compound, method, remark, exchange rate per path for step descent at 25 °C [s⁻¹], exchange rate per path for step descent at 100 °C [s⁻¹], exchange rate per path for step descent at 250 °C [s⁻¹], exchange rate per path for step descent at 400 °C [s⁻¹]
a single Zn adatom at a B step (with a triangular microfacet) of Hf(0001), transition-state theory on RPBE with PBEsol's prefactor, "the same calculation in r2SCAN+rVV10 missed its lab check on barriers; the prefactor is assumed, and may be tenfold off", 0.80, 260, 180000, 7.1e+06
"a single Ru adatom at an A step (with a square microfacet), with W in every third site of its edge, of Ru(0001)", transition-state theory on RPBE with PBEsol's prefactor, "the same calculation in r2SCAN+rVV10 missed its lab check on barriers; the added element's arrangement is assumed; the prefactor is assumed, and may be tenfold off", 16, 3000, 1.2e+06, 3.3e+07
"single chromium adatom at an A-type step, with its square microfacet, on Al(111)", transition-state theory on RPBE with r2SCAN+rVV10's prefactor, "the same calculation in r2SCAN+rVV10 missed its lab check on barriers; the prefactor is assumed, and may be tenfold off; only a scale, as the barrier is under 3 kT", 2.2e+11, 3.5e+11, 5.8e+11, 7.7e+11
"single silver adatom at an A-type step, with its square microfacet, on Cu(111)", transition-state theory on r2SCAN+rVV10, "this method missed its lab check on barriers; the prefactor is assumed, and may be tenfold off", 1100, 74000, 8.6e+06, 1.2e+08